At the TASK on r2SCAN geometries level, Be-substituted InAlP2 (P-4m2, 6.25% of In atoms replaced, dopant density 6.8×10²⁰ cm⁻³) (atomically ordered alloy, neutral dopants on a regular lattice, r2SCAN cell of the dopant-free crystal, SOC off) (remark: not checked against measurements) shows a conduction valley energy at k = 0.21·Z (from Γ) relative to the CBM in the undoped host of 0.108 eV, a shift on doping of the conduction valley located 0.21 of the way from Γ to Z relative to the conduction band minimum of -0.028 eV, an energy of the conduction valley at R relative to the band edge in the undoped host of 0.103 eV and a doping-induced change in the R conduction-valley energy relative to the CBM of -0.026 eV. According to LAK on r2SCAN geometries, Zn-substituted InAlP2 (P-4m2, 6.25% of Al atoms replaced, dopant density 6.8×10²⁰ cm⁻³) (atomically ordered alloy, neutral dopants on a regular lattice, r2SCAN cell of the dopant-free crystal, SOC off) (remark: not checked against measurements) has a conduction valley energy at k = 0.21·Z (from Γ) relative to the CBM in the undoped host of 0.137 eV, a shift on doping of the conduction valley located 0.21 of the way from Γ to Z relative to the conduction band minimum of -0.009 eV, an energy of the conduction valley at R relative to the band edge in the undoped host of 0.323 eV and a doping-induced change in the R conduction-valley energy relative to the CBM of -0.027 eV.